Computed values

| crystal | symmetry | functional | result |
|---|---|---|---|
| monoclinic GaAg3La6 | P21/m | r²SCAN | Ga 4s PDOS per atom integrated over occupied states 1.2; centroid of the occupied Ga 4s PDOS (E_F = 0) -5.83 eV; Ga 4p PDOS per atom integrated over occupied states 2.2; centroid of the occupied Ga 4p PDOS (E_F = 0) -1.27 eV |
| tetragonal CuPdNb | I4mm | r²SCAN | Nb 4d PDOS per atom integrated over occupied states 4.3; centroid of the occupied Nb 4d PDOS (E_F = 0) -2.31 eV; Pd 4d PDOS per atom integrated over occupied states 9.3; centroid of the occupied Pd 4d PDOS (E_F = 0) -3.38 eV; Cu 3d PDOS per atom integrated over occupied states 9.7; centroid of the occupied Cu 3d PDOS (E_F = 0) -3.12 eV |
| tetragonal Ni15TiSb4 | P4/mmm | r²SCAN | Sb 5p PDOS per atom integrated over occupied states 3.6; centroid of the occupied Sb 5p PDOS (E_F = 0) -5.51 eV |
| Pd2PtAl | I4/mcm | r²SCAN | Pd 4d PDOS per atom integrated over occupied states 9.3; centroid of the occupied Pd 4d PDOS (E_F = 0) -2.98 eV; Pt 5d PDOS per atom integrated over occupied states 9.1; centroid of the occupied Pt 5d PDOS (E_F = 0) -3.11 eV; Al 3p PDOS per atom integrated over occupied states 2.0; centroid of the occupied Al 3p PDOS (E_F = 0) -4.18 eV |
| hexagonal Sn2Al3AgCa3 | P-62m | r²SCAN | Sn 5p PDOS per atom integrated over occupied states 3.6; centroid of the occupied Sn 5p PDOS (E_F = 0) -2.31 eV |
| PtAs2 | Pa-3 | r²SCAN | Pt 5d PDOS per atom integrated over occupied states 8.7; DOS-weighted average of E − E_VBM over occupied Pt 5d states -4.20 eV; As 4s PDOS per atom integrated over occupied states 1.7; DOS-weighted average of E − E_VBM over occupied As 4s states -11.20 eV; As 4p PDOS per atom integrated over occupied states 3.4; DOS-weighted average of E − E_VBM over occupied As 4p states -3.76 eV |
| monoclinic BiLa3NTe | P21/m | r2SCAN+rVV10 | Te 5p PDOS per atom integrated over occupied states 4.4; centroid of the occupied Te 5p PDOS (E_F = 0) -3.83 eV |
| CsAcHgSe3 | Cmcm | r2SCAN+rVV10 | Cs 5p PDOS per atom integrated over occupied states 6.0; DOS-weighted average of E − E_VBM over occupied Cs 5p states -7.65 eV; Hg 5d PDOS per atom integrated over occupied states 9.9; DOS-weighted average of E − E_VBM over occupied Hg 5d states -6.28 eV; Ac 6d PDOS per atom integrated over occupied states 1.9; Ac 5f PDOS per atom integrated over occupied states 0.5 |
| triclinic C16H40As2N2Se6 | P-1 | r2SCAN+rVV10 | As 4p PDOS per atom integrated over occupied states 2.7; DOS-weighted average of E − E_VBM over occupied As 4p states -3.10 eV; N 2p PDOS per atom integrated over occupied states 2.5; DOS-weighted average of E − E_VBM over occupied N 2p states -7.11 eV; Se 4p PDOS per atom integrated over occupied states 4.3; DOS-weighted average of E − E_VBM over occupied Se 4p states -1.85 eV |
| orthorhombic InAg9Mg2La2 | C222 | r²SCAN | La 5d PDOS per atom integrated over occupied states 2.5; centroid of the occupied La 5d PDOS (E_F = 0) -2.23 eV; La 4f PDOS per atom integrated over occupied states 0.2; centroid of the occupied La 4f PDOS (E_F = 0) -2.15 eV; Ag 4d PDOS per atom integrated over occupied states 9.8; centroid of the occupied Ag 4d PDOS (E_F = 0) -5.08 eV |
| triclinic Np3RhK2O12 | P1 | r2SCAN+U | K 3p PDOS per atom integrated over occupied states 6.0; DOS-weighted average of E − E_VBM over occupied K 3p states -12.81 eV; Rh 4d PDOS per atom integrated over occupied states 6.8; DOS-weighted average of E − E_VBM over occupied Rh 4d states -3.31 eV; Np 6d PDOS per atom integrated over occupied states 1.6; DOS-weighted average of E − E_VBM over occupied Np 6d states -3.93 eV |
| hexagonal AlAuHf4C2 | P-6m2 | r²SCAN | Hf 5d PDOS per atom integrated over occupied states 2.9; centroid of the occupied Hf 5d PDOS (E_F = 0) -2.82 eV; Au 5d PDOS per atom integrated over occupied states 9.5; centroid of the occupied Au 5d PDOS (E_F = 0) -4.87 eV; Al 3p PDOS per atom integrated over occupied states 2.3; centroid of the occupied Al 3p PDOS (E_F = 0) -2.25 eV |